With PBEsol + Kubo-Greenwood, we obtain for randomly distributed substitutional Al on Nb sites in Nb$_{3}$Al (Pm$\bar{3}$n) (6.2 per 100 lattice sites, or 8% of the Nb sites, atoms at rest, averaged over directions) a residual electrical resistivity of 74.3 μΩ cm and a specific residual resistivity of the defects ρ$_{0}$/c of 12 μΩ cm per % of sites. Calculations on randomly distributed substitutional Ta on Al sites in Al (Fm$\bar{3}$m) (12.0 per 100 lattice sites, atoms at rest, averaged over directions) with LDA + Kubo-Greenwood on PBEsol geometries yield a residual electrical resistivity of 72.5 μΩ cm and a specific residual resistivity of the defects ρ$_{0}$/c of 6.0 μΩ cm per % of sites. With r2SCAN + Kubo-Greenwood on PBEsol geometries, we obtain for randomly distributed substitutional Si on Y sites in YSi (Cmcm) (6.2 per 100 lattice sites, or 12% of the Y sites, atoms at rest, averaged over directions) (remark: many defects may have changed form on relaxing) a residual electrical resistivity of 148 μΩ cm and a specific residual resistivity of the defects ρ$_{0}$/c of 24 μΩ cm per % of sites. Calculations on randomly distributed substitutional Zr on Al sites in NiAl (Pm$\bar{3}$m) (11.8 per 100 lattice sites, or 24% of the Al sites, atoms at rest, averaged over directions) with r2SCAN + Kubo-Greenwood on PBEsol geometries yield a residual electrical resistivity of 91.7 μΩ cm and a specific residual resistivity of the defects ρ$_{0}$/c of 7.8 μΩ cm per % of sites. With r2SCAN + Kubo-Greenwood on PBEsol geometries, we obtain for randomly distributed B interstitials in Co (P6$_{3}$/mmc) (3.1 per 100 lattice sites, begun with parallel moments, atoms at rest, averaged over directions, two spin channels in parallel) (remark: not checked against measurements; spin mixing could raise it; functionals differ widely on it; this functional tends to overestimate metals' moments) a residual electrical resistivity of 14.7 μΩ cm and a specific residual resistivity of the defects ρ$_{0}$/c of 4.7 μΩ cm per % of sites. Calculations on randomly distributed substitutional W on Rh sites in RhAl (Pm$\bar{3}$m) (2.8 per 100 lattice sites, or 6% of the Rh sites, atoms at rest, averaged over directions) with PBEsol + Kubo-Greenwood (remark: the extrapolation to zero broadening is over 20% unsure) yield a residual electrical resistivity of 69.7 μΩ cm and a specific residual resistivity of the defects ρ$_{0}$/c of 25 μΩ cm per % of sites. Calculations on randomly distributed substitutional Ga on Ru sites in Ru (P6$_{3}$/mmc) (12.0 per 100 lattice sites, atoms at rest, averaged over directions) with r2SCAN + Kubo-Greenwood on PBEsol geometries yield a residual electrical resistivity of 74.1 μΩ cm and a specific residual resistivity of the defects ρ$_{0}$/c of 6.2 μΩ cm per % of sites. With PBEsol + Kubo-Greenwood, we obtain for randomly distributed substitutional Ru on Al sites in Ru$_{2}$Al$_{3}$ (I4/mmm) (3.0 per 100 lattice sites, or 5% of the Al sites, begun with parallel moments, atoms at rest, averaged over directions, two spin channels in parallel) (remark: over 15% unsure, as the sampled cells differ; spin mixing could raise it; relaxed without spin) a residual electrical resistivity of 117 μΩ cm and a specific residual resistivity of the defects ρ$_{0}$/c of 39 μΩ cm per % of sites. Calculations on randomly placed P atoms on Al sites in Al3Sc (Pm-3m) (5.8 per 100 lattice sites, or 8% of the Al sites, atoms at rest, averaged over directions) with r2SCAN + Kubo-Greenwood on PBEsol geometries yield a residual electrical resistivity of 40.6 μΩ cm and a specific residual resistivity of the defects ρ$_{0}$/c of 7.0 μΩ cm per % of sites. Calculations on atomic site-swapping disorder in ZrAl (Cmcm) (long-range order parameter 0.00, where 1 is ordered and 0 random, atoms at rest, averaged over directions) with PBEsol + Kubo-Greenwood (remark: not checked against measurements; the lattice partly rebuilt itself on relaxing; a cell changed shape, which a film might not allow) yield a residual electrical resistivity of 175 μΩ cm. With LDA + Kubo-Greenwood on PBEsol geometries, we obtain for vacancies created by randomly removing Al atoms in YAl (Cmcm) (6.2 per 100 lattice sites, or 12% of the Al sites, atoms at rest, averaged over directions) (remark: even the perfect host changes shape in PBEsol, so it may not keep this structure; many defects may have changed form on relaxing; a cell changed shape, which a film might not allow; not fully relaxed) a residual electrical resistivity of 131 μΩ cm and a specific residual resistivity of the defects ρ$_{0}$/c of 21 μΩ cm per % of sites.